Computed values

gaseous Al(CH2CHCH2)Cl2, 10 Pa mixed with 100 Pa of N2 by unimolecular rate theory on ωB97M-V//PBE0-D3(BJ) (remark: this method missed its lab check on main-group rates) → lg(k_upper / s⁻¹) at 100 °C, one-step unimolecular decomposition, sum over channels -14.2, lg(k_upper / s⁻¹) at 200 °C, one-step unimolecular decomposition, sum over channels -8.5, lg(k_upper / s⁻¹) at 300 °C, one-step unimolecular decomposition, sum over channels -4.8, lg(k_upper / s⁻¹) at 400 °C, one-step unimolecular decomposition, sum over channels -2.1, temperature at which the maximum estimate of the total one-step unimolecular dissociation rate reaches 0.01 s⁻¹ 405 °C
gaseous Al(hfac)Cl2, 10 Pa in 100 Pa of N2, hfac: hexafluoroacetylacetonate by unimolecular rate theory on r2SCAN-D4//PBE0-D3(BJ) (remark: the same calculation in ωB97M-V missed its lab check on main-group rates; faster routes may be missing) → lg(k_upper / s⁻¹) at 100 °C, one-step unimolecular decomposition, sum over channels -30.8, lg(k_upper / s⁻¹) at 200 °C, one-step unimolecular decomposition, sum over channels -19.9, lg(k_upper / s⁻¹) at 300 °C, one-step unimolecular decomposition, sum over channels -12.9, lg(k_upper / s⁻¹) at 400 °C, one-step unimolecular decomposition, sum over channels -7.9, temperature at which the maximum estimate of the total one-step unimolecular dissociation rate reaches 0.01 s⁻¹ 580 °C
gaseous cyclo[C(CHCH2)CHCHCHCHCH], 10 Pa mixed with 100 Pa of N2 by unimolecular rate theory on PBE0-D3(BJ) (remark: the same calculation in ωB97M-V missed its lab check on main-group rates; faster routes may be missing) → lg(k_upper / s⁻¹) at 100 °C, one-step unimolecular decomposition, sum over channels -40.6, lg(k_upper / s⁻¹) at 200 °C, one-step unimolecular decomposition, sum over channels -28.5, lg(k_upper / s⁻¹) at 300 °C, one-step unimolecular decomposition, sum over channels -20.5, lg(k_upper / s⁻¹) at 400 °C, one-step unimolecular decomposition, sum over channels -14.9
gaseous CH3NHCCH, 10 Pa mixed with 100 Pa of N2 by unimolecular rate theory on r2SCAN-D4//PBE0-D3(BJ) (remark: the same calculation in ωB97M-V missed its lab check on main-group rates; faster routes may be missing) → lg(k_upper / s⁻¹) at 100 °C, one-step unimolecular decomposition, sum over channels -15.2, lg(k_upper / s⁻¹) at 200 °C, one-step unimolecular decomposition, sum over channels -8.7, lg(k_upper / s⁻¹) at 300 °C, one-step unimolecular decomposition, sum over channels -4.6, lg(k_upper / s⁻¹) at 400 °C, one-step unimolecular decomposition, sum over channels -1.9, temperature at which the maximum estimate of the total one-step unimolecular dissociation rate reaches 0.01 s⁻¹ 395 °C
gaseous Al(EtCp)I2, 10 Pa mixed with 100 Pa of N2 by unimolecular rate theory on CCSD(T)//PBE0-D3(BJ) (remark: the same calculation in ωB97M-V missed its lab check on main-group rates; faster routes may be missing) → lg(k_upper / s⁻¹) at 100 °C, one-step unimolecular decomposition, sum over channels -13.5, lg(k_upper / s⁻¹) at 200 °C, one-step unimolecular decomposition, sum over channels -7.8, lg(k_upper / s⁻¹) at 300 °C, one-step unimolecular decomposition, sum over channels -4.2, lg(k_upper / s⁻¹) at 400 °C, one-step unimolecular decomposition, sum over channels -1.6, temperature at which the maximum estimate of the total one-step unimolecular dissociation rate reaches 0.01 s⁻¹ 380 °C
gaseous cyclo[C(CH2)CHCHCHCH], 10 Pa mixed with 100 Pa of N2 by unimolecular rate theory on r2SCAN-D4//PBE0-D3(BJ) (remark: the same calculation in ωB97M-V missed its lab check on main-group rates; faster routes may be missing) → lg(k_upper / s⁻¹) at 100 °C, one-step unimolecular decomposition, sum over channels -45.4, lg(k_upper / s⁻¹) at 200 °C, one-step unimolecular decomposition, sum over channels -32.2, lg(k_upper / s⁻¹) at 300 °C, one-step unimolecular decomposition, sum over channels -23.5, lg(k_upper / s⁻¹) at 400 °C, one-step unimolecular decomposition, sum over channels -17.4
gaseous Ru(CO)4, 10 Pa mixed with 100 Pa of N2 by unimolecular rate theory on ωB97M-V//PBE0-D3(BJ) (remark: this method missed its lab check on main-group rates; faster routes may be missing) → lg(k_upper / s⁻¹) at 100 °C, one-step unimolecular decomposition, sum over channels -7.3, lg(k_upper / s⁻¹) at 200 °C, one-step unimolecular decomposition, sum over channels -1.8, lg(k_upper / s⁻¹) at 300 °C, one-step unimolecular decomposition, sum over channels 1.8, lg(k_upper / s⁻¹) at 400 °C, one-step unimolecular decomposition, sum over channels 3.8, temperature at which the maximum estimate of the total one-step unimolecular dissociation rate reaches 0.01 s⁻¹ 195 °C
gaseous Co(iPr-dad)2, 10 Pa in 100 Pa of N2, iPr-dad: 1,4-diisopropyl-1,4-diazabutadiene by unimolecular rate theory on ωB97M-V//PBE0-D3(BJ) (remark: this method missed its lab check on main-group rates; faster routes may be missing; spin-contaminated) → lg(k_upper / s⁻¹) at 100 °C, one-step unimolecular decomposition, sum over channels -11.2, lg(k_upper / s⁻¹) at 200 °C, one-step unimolecular decomposition, sum over channels -4.6, lg(k_upper / s⁻¹) at 300 °C, one-step unimolecular decomposition, sum over channels -0.4, lg(k_upper / s⁻¹) at 400 °C, one-step unimolecular decomposition, sum over channels 2.6, temperature at which the maximum estimate of the total one-step unimolecular dissociation rate reaches 0.01 s⁻¹ 255 °C
gaseous Ir(EtCp)(CO)2, 10 Pa mixed with 100 Pa of N2 by unimolecular rate theory on ωB97M(2)//PBE0-D3(BJ) (remark: the same calculation in ωB97M-V missed its lab check on main-group rates; the fastest channel needs a change of spin, so may be far slower; a ground state's spin is unsure) → lg(k_upper / s⁻¹) at 100 °C, one-step unimolecular decomposition, sum over channels -22.4, lg(k_upper / s⁻¹) at 200 °C, one-step unimolecular decomposition, sum over channels -13.7, lg(k_upper / s⁻¹) at 300 °C, one-step unimolecular decomposition, sum over channels -8.0, lg(k_upper / s⁻¹) at 400 °C, one-step unimolecular decomposition, sum over channels -4.0, temperature at which the maximum estimate of the total one-step unimolecular dissociation rate reaches 0.01 s⁻¹ 465 °C
gaseous Co(tmeda)Cl2, 10 Pa in 100 Pa of N2, tmeda: tetramethylethylenediamine by unimolecular rate theory on CCSD(T)//PBE0-D3(BJ) (remark: the same calculation in ωB97M-V missed its lab check on main-group rates) → lg(k_upper / s⁻¹) at 100 °C, one-step unimolecular decomposition, sum over channels -15.4, lg(k_upper / s⁻¹) at 200 °C, one-step unimolecular decomposition, sum over channels -8.2, lg(k_upper / s⁻¹) at 300 °C, one-step unimolecular decomposition, sum over channels -3.5, lg(k_upper / s⁻¹) at 400 °C, one-step unimolecular decomposition, sum over channels -0.3, temperature at which the maximum estimate of the total one-step unimolecular dissociation rate reaches 0.01 s⁻¹ 345 °C
gaseous HfCl3, 10 Pa in 100 Pa of N2 by unimolecular rate theory on CCSD(T)//PBE0-D3(BJ) (remark: the same calculation in ωB97M-V missed its lab check on main-group rates) → lg(k_upper / s⁻¹) at 100 °C, one-step unimolecular decomposition, sum over channels -53.3, lg(k_upper / s⁻¹) at 200 °C, one-step unimolecular decomposition, sum over channels -39.2, lg(k_upper / s⁻¹) at 300 °C, one-step unimolecular decomposition, sum over channels -30.2, lg(k_upper / s⁻¹) at 400 °C, one-step unimolecular decomposition, sum over channels -23.9
gaseous C6H6, 10 Pa mixed with 100 Pa of N2 by unimolecular rate theory on r2SCAN-D4//PBE0-D3(BJ) (remark: the same calculation in ωB97M-V missed its lab check on main-group rates; faster routes may be missing) → lg(k_upper / s⁻¹) at 100 °C, one-step unimolecular decomposition, sum over channels -45.0, lg(k_upper / s⁻¹) at 200 °C, one-step unimolecular decomposition, sum over channels -31.8, lg(k_upper / s⁻¹) at 300 °C, one-step unimolecular decomposition, sum over channels -23.1, lg(k_upper / s⁻¹) at 400 °C, one-step unimolecular decomposition, sum over channels -17.0
gaseous RuO3, 10 Pa mixed with 100 Pa of N2 by unimolecular rate theory on r2SCAN-D4//PBE0-D3(BJ) (remark: the same calculation in ωB97M-V missed its lab check on main-group rates; the fastest channel needs a change of spin, so may be far slower; the program warned about an electronic state) → lg(k_upper / s⁻¹) at 100 °C, one-step unimolecular decomposition, sum over channels -51.0, lg(k_upper / s⁻¹) at 200 °C, one-step unimolecular decomposition, sum over channels -37.6, lg(k_upper / s⁻¹) at 300 °C, one-step unimolecular decomposition, sum over channels -28.9, lg(k_upper / s⁻¹) at 400 °C, one-step unimolecular decomposition, sum over channels -22.8
gaseous Pt(PF3)4, 10 Pa mixed with 100 Pa of N2 by unimolecular rate theory on CCSD(T)//PBE0-D3(BJ) (remark: the same calculation in ωB97M-V missed its lab check on main-group rates) → lg(k_upper / s⁻¹) at 100 °C, one-step unimolecular decomposition, sum over channels 5.1, lg(k_upper / s⁻¹) at 200 °C, one-step unimolecular decomposition, sum over channels 6.3, lg(k_upper / s⁻¹) at 300 °C, one-step unimolecular decomposition, sum over channels 6.7, lg(k_upper / s⁻¹) at 400 °C, one-step unimolecular decomposition, sum over channels 6.8
gaseous CH3CH2CH2N(CH3)CH3, 10 Pa mixed with 100 Pa of N2 by unimolecular rate theory on r2SCAN-D4//PBE0-D3(BJ) (remark: the same calculation in ωB97M-V missed its lab check on main-group rates) → lg(k_upper / s⁻¹) at 100 °C, one-step unimolecular decomposition, sum over channels -19.2, lg(k_upper / s⁻¹) at 200 °C, one-step unimolecular decomposition, sum over channels -10.8, lg(k_upper / s⁻¹) at 300 °C, one-step unimolecular decomposition, sum over channels -5.3, lg(k_upper / s⁻¹) at 400 °C, one-step unimolecular decomposition, sum over channels -1.4, temperature at which the maximum estimate of the total one-step unimolecular dissociation rate reaches 0.01 s⁻¹ 380 °C
gaseous WOI4, 10 Pa mixed with 100 Pa of N2 by unimolecular rate theory on r2SCAN-D4//PBE0-D3(BJ) (remark: the same calculation in ωB97M-V missed its lab check on main-group rates) → lg(k_upper / s⁻¹) at 100 °C, one-step unimolecular decomposition, sum over channels -2.1, lg(k_upper / s⁻¹) at 200 °C, one-step unimolecular decomposition, sum over channels 0.9, lg(k_upper / s⁻¹) at 300 °C, one-step unimolecular decomposition, sum over channels 2.7, lg(k_upper / s⁻¹) at 400 °C, one-step unimolecular decomposition, sum over channels 3.8, temperature at which the maximum estimate of the total one-step unimolecular dissociation rate reaches 0.01 s⁻¹ 105 °C
gaseous NiO, 10 Pa in 100 Pa of N2 by unimolecular rate theory on CCSD(T)//PBE0-D3(BJ) (remark: the same calculation in ωB97M-V missed its lab check on main-group rates; a large T1 diagnostic; the program warned about an electronic state; a ground state's spin is unsure) → lg(k_upper / s⁻¹) at 100 °C, one-step unimolecular decomposition, sum over channels -43.1, lg(k_upper / s⁻¹) at 200 °C, one-step unimolecular decomposition, sum over channels -32.6, lg(k_upper / s⁻¹) at 300 °C, one-step unimolecular decomposition, sum over channels -25.7, lg(k_upper / s⁻¹) at 400 °C, one-step unimolecular decomposition, sum over channels -20.9
gaseous Mo((CH3)3CN)2Cl2, 10 Pa mixed with 100 Pa of N2 by unimolecular rate theory on ωB97M(2)//PBE0-D3(BJ) (remark: the same calculation in ωB97M-V missed its lab check on main-group rates) → lg(k_upper / s⁻¹) at 100 °C, one-step unimolecular decomposition, sum over channels -18.3, lg(k_upper / s⁻¹) at 200 °C, one-step unimolecular decomposition, sum over channels -10.9, lg(k_upper / s⁻¹) at 300 °C, one-step unimolecular decomposition, sum over channels -5.6, lg(k_upper / s⁻¹) at 400 °C, one-step unimolecular decomposition, sum over channels -1.8, temperature at which the maximum estimate of the total one-step unimolecular dissociation rate reaches 0.01 s⁻¹ 395 °C
gaseous MoOCl, 10 Pa mixed with 100 Pa of N2 by unimolecular rate theory on ωB97M-V//PBE0-D3(BJ) (remark: this method missed its lab check on main-group rates) → lg(k_upper / s⁻¹) at 100 °C, one-step unimolecular decomposition, sum over channels -54.8, lg(k_upper / s⁻¹) at 200 °C, one-step unimolecular decomposition, sum over channels -41.2, lg(k_upper / s⁻¹) at 300 °C, one-step unimolecular decomposition, sum over channels -32.3, lg(k_upper / s⁻¹) at 400 °C, one-step unimolecular decomposition, sum over channels -26.2
gaseous Rh(CH2CHCHCH2)Cp, 10 Pa in 100 Pa of N2 by unimolecular rate theory on ωB97M-V//PBE0-D3(BJ) (remark: this method missed its lab check on main-group rates; the fastest channel needs a change of spin, so may be far slower; unsure, as CCSD(T) disagrees) → lg(k_upper / s⁻¹) at 100 °C, one-step unimolecular decomposition, sum over channels -22.3, lg(k_upper / s⁻¹) at 200 °C, one-step unimolecular decomposition, sum over channels -13.3, lg(k_upper / s⁻¹) at 300 °C, one-step unimolecular decomposition, sum over channels -7.4, lg(k_upper / s⁻¹) at 400 °C, one-step unimolecular decomposition, sum over channels -3.3, temperature at which the maximum estimate of the total one-step unimolecular dissociation rate reaches 0.01 s⁻¹ 440 °C
gaseous TiF4, 10 Pa in 100 Pa of N2 by unimolecular rate theory on r2SCAN-D4//PBE0-D3(BJ) (remark: the same calculation in ωB97M-V missed its lab check on main-group rates) → lg(k_upper / s⁻¹) at 100 °C, one-step unimolecular decomposition, sum over channels -63.9, lg(k_upper / s⁻¹) at 200 °C, one-step unimolecular decomposition, sum over channels -46.8, lg(k_upper / s⁻¹) at 300 °C, one-step unimolecular decomposition, sum over channels -35.9, lg(k_upper / s⁻¹) at 400 °C, one-step unimolecular decomposition, sum over channels -28.3
gaseous SiF2(CH3)2, 10 Pa in 100 Pa of N2 by unimolecular rate theory on ωB97M-V//PBE0-D3(BJ) (remark: this method missed its lab check on main-group rates; faster routes may be missing) → lg(k_upper / s⁻¹) at 100 °C, one-step unimolecular decomposition, sum over channels -37.2, lg(k_upper / s⁻¹) at 200 °C, one-step unimolecular decomposition, sum over channels -26.2, lg(k_upper / s⁻¹) at 300 °C, one-step unimolecular decomposition, sum over channels -18.9, lg(k_upper / s⁻¹) at 400 °C, one-step unimolecular decomposition, sum over channels -13.5, temperature at which the maximum estimate of the total one-step unimolecular dissociation rate reaches 0.01 s⁻¹ 780 °C
gaseous CH3CH(CH3)NCHCHO, 10 Pa mixed with 100 Pa of N2 by unimolecular rate theory on CCSD(T)//PBE0-D3(BJ) (remark: the same calculation in ωB97M-V missed its lab check on main-group rates; faster routes may be missing) → lg(k_upper / s⁻¹) at 100 °C, one-step unimolecular decomposition, sum over channels -22.6, lg(k_upper / s⁻¹) at 200 °C, one-step unimolecular decomposition, sum over channels -13.7, lg(k_upper / s⁻¹) at 300 °C, one-step unimolecular decomposition, sum over channels -8.0, lg(k_upper / s⁻¹) at 400 °C, one-step unimolecular decomposition, sum over channels -3.9, temperature at which the maximum estimate of the total one-step unimolecular dissociation rate reaches 0.01 s⁻¹ 460 °C
gaseous WCl6, 10 Pa mixed with 100 Pa of N2 by unimolecular rate theory on ωB97M-V//PBE0-D3(BJ) (remark: this method missed its lab check on main-group rates; spin-orbit coupling is treated only roughly) → lg(k_upper / s⁻¹) at 100 °C, one-step unimolecular decomposition, sum over channels -7.5, lg(k_upper / s⁻¹) at 200 °C, one-step unimolecular decomposition, sum over channels -2.4, lg(k_upper / s⁻¹) at 300 °C, one-step unimolecular decomposition, sum over channels 0.5, lg(k_upper / s⁻¹) at 400 °C, one-step unimolecular decomposition, sum over channels 2.3, temperature at which the maximum estimate of the total one-step unimolecular dissociation rate reaches 0.01 s⁻¹ 210 °C
gaseous NbCl5, 10 Pa mixed with 100 Pa of N2 by unimolecular rate theory on CCSD(T)//PBE0-D3(BJ) (remark: the same calculation in ωB97M-V missed its lab check on main-group rates) → lg(k_upper / s⁻¹) at 100 °C, one-step unimolecular decomposition, sum over channels -20.8, lg(k_upper / s⁻¹) at 200 °C, one-step unimolecular decomposition, sum over channels -12.8, lg(k_upper / s⁻¹) at 300 °C, one-step unimolecular decomposition, sum over channels -7.7, lg(k_upper / s⁻¹) at 400 °C, one-step unimolecular decomposition, sum over channels -4.4, temperature at which the maximum estimate of the total one-step unimolecular dissociation rate reaches 0.01 s⁻¹ 505 °C
gaseous Ir(C2H4)2Cp, 10 Pa mixed with 100 Pa of N2 by unimolecular rate theory on ωB97M(2)//PBE0-D3(BJ) (remark: the same calculation in ωB97M-V missed its lab check on main-group rates) → lg(k_upper / s⁻¹) at 100 °C, one-step unimolecular decomposition, sum over channels -11.7, lg(k_upper / s⁻¹) at 200 °C, one-step unimolecular decomposition, sum over channels -5.3, lg(k_upper / s⁻¹) at 300 °C, one-step unimolecular decomposition, sum over channels -1.2, lg(k_upper / s⁻¹) at 400 °C, one-step unimolecular decomposition, sum over channels 1.8, temperature at which the maximum estimate of the total one-step unimolecular dissociation rate reaches 0.01 s⁻¹ 275 °C
gaseous PtF3, 10 Pa mixed with 100 Pa of N2 by unimolecular rate theory on ωB97M(2)//PBE0-D3(BJ) (remark: the same calculation in ωB97M-V missed its lab check on main-group rates; spin-orbit coupling is treated only roughly) → lg(k_upper / s⁻¹) at 100 °C, one-step unimolecular decomposition, sum over channels -18.3, lg(k_upper / s⁻¹) at 200 °C, one-step unimolecular decomposition, sum over channels -12.1, lg(k_upper / s⁻¹) at 300 °C, one-step unimolecular decomposition, sum over channels -8.0, lg(k_upper / s⁻¹) at 400 °C, one-step unimolecular decomposition, sum over channels -5.3, temperature at which the maximum estimate of the total one-step unimolecular dissociation rate reaches 0.01 s⁻¹ 580 °C
gaseous CH3CHCO, 10 Pa mixed with 100 Pa of N2 by unimolecular rate theory on ωB97M-V//PBE0-D3(BJ) (remark: this method missed its lab check on main-group rates; faster routes may be missing; the fastest channel needs a change of spin, so may be far slower) → lg(k_upper / s⁻¹) at 100 °C, one-step unimolecular decomposition, sum over channels -25.7, lg(k_upper / s⁻¹) at 200 °C, one-step unimolecular decomposition, sum over channels -16.9, lg(k_upper / s⁻¹) at 300 °C, one-step unimolecular decomposition, sum over channels -11.2, lg(k_upper / s⁻¹) at 400 °C, one-step unimolecular decomposition, sum over channels -7.3, temperature at which the maximum estimate of the total one-step unimolecular dissociation rate reaches 0.01 s⁻¹ 625 °C
gaseous Al(N(CH3)2)2(MeCp), 10 Pa mixed with 100 Pa of N2 by unimolecular rate theory on PBE0-D3(BJ) (remark: the same calculation in ωB97M-V missed its lab check on main-group rates) → lg(k_upper / s⁻¹) at 100 °C, one-step unimolecular decomposition, sum over channels -11.3, lg(k_upper / s⁻¹) at 200 °C, one-step unimolecular decomposition, sum over channels -5.7, lg(k_upper / s⁻¹) at 300 °C, one-step unimolecular decomposition, sum over channels -1.5, lg(k_upper / s⁻¹) at 400 °C, one-step unimolecular decomposition, sum over channels 1.5, temperature at which the maximum estimate of the total one-step unimolecular dissociation rate reaches 0.01 s⁻¹ 285 °C
gaseous CF4, 10 Pa mixed with 100 Pa of N2 by unimolecular rate theory on ωB97M(2)//PBE0-D3(BJ) (remark: the same calculation in ωB97M-V missed its lab check on main-group rates) → lg(k_upper / s⁻¹) at 100 °C, one-step unimolecular decomposition, sum over channels -58.8, lg(k_upper / s⁻¹) at 200 °C, one-step unimolecular decomposition, sum over channels -43.2, lg(k_upper / s⁻¹) at 300 °C, one-step unimolecular decomposition, sum over channels -33.0, lg(k_upper / s⁻¹) at 400 °C, one-step unimolecular decomposition, sum over channels -26.0
gaseous CH3CH2I, 10 Pa mixed with 100 Pa of N2 by unimolecular rate theory on r2SCAN-D4//PBE0-D3(BJ) (remark: the same calculation in ωB97M-V missed its lab check on main-group rates) → lg(k_upper / s⁻¹) at 100 °C, one-step unimolecular decomposition, sum over channels -13.9, lg(k_upper / s⁻¹) at 200 °C, one-step unimolecular decomposition, sum over channels -8.0, lg(k_upper / s⁻¹) at 300 °C, one-step unimolecular decomposition, sum over channels -4.2, lg(k_upper / s⁻¹) at 400 °C, one-step unimolecular decomposition, sum over channels -1.5, temperature at which the maximum estimate of the total one-step unimolecular dissociation rate reaches 0.01 s⁻¹ 380 °C
gaseous HfCl4, 10 Pa mixed with 100 Pa of N2 by unimolecular rate theory on r2SCAN-D4//PBE0-D3(BJ) (remark: the same calculation in ωB97M-V missed its lab check on main-group rates) → lg(k_upper / s⁻¹) at 100 °C, one-step unimolecular decomposition, sum over channels -53.3, lg(k_upper / s⁻¹) at 200 °C, one-step unimolecular decomposition, sum over channels -38.5, lg(k_upper / s⁻¹) at 300 °C, one-step unimolecular decomposition, sum over channels -28.9, lg(k_upper / s⁻¹) at 400 °C, one-step unimolecular decomposition, sum over channels -22.3